When bis(ethylcyclopentadienyl)ruthenium adsorbed on a full inhibitor layer of methanesulfonic acid (bound by MeSO3H + OH* → CH3SO3* + H2O; 3.4 per nm²), less one molecule per cell, on a-SiO2 with an OH site density of 4.1 sites/nm² (1.45 nm² periodic slab, gas held at 10 Pa) is calculated with transition-state theory on rev-vdW-DF2//r2SCAN+rVV10 (remark: not checked against measurements; one patch of a glass that a learned potential made; the slab has a lower form; with estimated vibrations), the lg θ_eq for molecular adsorption at 250 °C, with no reactions considered is -7.6.

When triethylaluminium adsorbed on a full inhibitor layer of (dimethylamino)trimethylsilane (bound by SiMe3(NMe2) → SiC5H14N* + ½ H2; 2.0 per nm²) on clean (110) facet of W (1.48 nm² periodic slab, gas held at 10 Pa) is calculated with transition-state theory on rev-vdW-DF2//r2SCAN+rVV10 (remark: not checked against measurements; with estimated vibrations), the lg θ_eq for molecular adsorption at 250 °C, with no reactions considered is -8.7.

We ran transition-state theory on r2SCAN+rVV10 on bis(ethylcyclopentadienyl)ruthenium adsorbed on a full inhibitor layer of butanethiol (bound by BuSH → C4H9S* + ½ H2; 5.7 per nm²), less one molecule per cell, on clean (0001) facet of Ru (1.57 nm² periodic slab, gas held at 10 Pa) (remark: not checked against measurements; with estimated vibrations) and found that its lg θ_eq for molecular adsorption at 250 °C, with no reactions considered is -8.7.

We ran transition-state theory on rev-vdW-DF2//r2SCAN+rVV10 on trihydrido(trimethylamine)aluminium adsorbed on a-Si3N4 with an areal density of 4.3 per nm² for NH2 and 4.3 per nm² for NH (1.16 nm² periodic slab, gas held at 10 Pa) (remark: not checked against measurements; one patch of a glass that a learned potential made; the slab has a lower form) and found that its lg θ_eq for molecular adsorption at 250 °C, with no reactions considered is -4.6.

We ran transition-state theory on r2SCAN+rVV10 on tricarbonyl(cycloheptatriene)molybdenum adsorbed on a full inhibitor layer of ethanol (bound by EtOH + OH* → C2H5O* + H2O; 5.4 per nm²) on a-Al2O3 with an OH site density of 7.2 sites/nm² (1.11 nm² periodic slab, gas held at 10 Pa) (remark: not checked against measurements; one patch of a glass that a learned potential made; the slab has a lower form; with estimated vibrations) and found that its lg θ_eq for molecular adsorption at 250 °C, with no reactions considered is -8.3.

We ran transition-state theory on rev-vdW-DF2//r2SCAN+rVV10 on trichloro(cyclopentadienyl)hafnium adsorbed on bare TiN(100) (1.16 nm² cell, gas at 10 Pa) (remark: not checked against measurements) and found that its lg θ_eq for molecular adsorption at 250 °C, with no reactions considered is 0.0.

When Mo(CO)6 adsorbed on a full inhibitor layer of trimethoxy(propyl)silane (bound by Si(nPr)(OMe)3 → SiC5H13O2* + CH2O* + ½ H2; 2.0 per nm²), less one molecule per cell, on clean (110) facet of Mo (1.54 nm² periodic slab, gas held at 10 Pa) is calculated with transition-state theory on r2SCAN+rVV10 (remark: not checked against measurements; the adsorbed molecule has taken so much charge that it has all but reacted; the inhibitors move aside, over an unknown barrier; with estimated vibrations), the lg θ_eq for molecular adsorption at 250 °C, with no reactions considered is 0.0.

We ran transition-state theory on optB88-vdW//r2SCAN+rVV10 on methoxo(methyl)bis(methylcyclopentadienyl)hafnium adsorbed on a-HfO2 with an OH site density of 6.7 sites/nm² (1.19 nm² periodic slab, gas held at 10 Pa) (remark: not checked against measurements; one patch of a glass that a learned potential made) and found that its lg θ_eq for molecular adsorption at 250 °C, with no reactions considered is -0.2.

When H2 adsorbed on a full inhibitor layer of aniline (bound by aniline + OH* → C6H6N* + H2O; 2.3 per nm²) on hydroxylated monoclinic ZrO2(-111), with 4.5 bridging OH per nm² (1.33 nm² cell, gas at 10 Pa) is calculated with transition-state theory on ωB97M-V//r2SCAN+rVV10 (remark: r2SCAN+rVV10 missed its lab check on layers' densities and losses), the lg θ_eq for molecular adsorption at 250 °C, with no reactions considered is -7.7.

We ran transition-state theory on rev-vdW-DF2//r2SCAN+rVV10 on (cyclopentadienyl)tris(dimethylamido)hafnium adsorbed on a full inhibitor layer of butyl(dimethylamino)dimethylsilane (bound by SiMe2(nBu)(NMe2) → SiC8H20N* + ½ H2; 1.3 per nm²), less one molecule per cell, on clean (111) facet of Cu (1.48 nm² periodic slab, gas held at 10 Pa) (remark: not checked against measurements; with estimated vibrations) and found that its lg θ_eq for molecular adsorption at 250 °C, with no reactions considered is -5.9.